{"compound": "Cd₃Zn₂Se₄Te", "space_group": "No. 160", "method": "r²SCAN+rVV10", "average volume per atom [Å³ per atom]": 27}
{"compound": "RuNi5", "space_group": "Amm2", "system": "+1.2% biaxial strain in the (010) plane", "method": "r²SCAN", "remark": "doubtful", "average volume per atom [Å³ per atom]": 11}
{"compound": "Ga₂Al₃P₅", "space_group": "No. 8", "method": "r²SCAN", "average volume per atom [Å³ per atom]": 20}
{"compound": "MoAg", "space_group": "No. 166", "method": "GGA-PBEsol", "average volume per atom [Å³ per atom]": 16}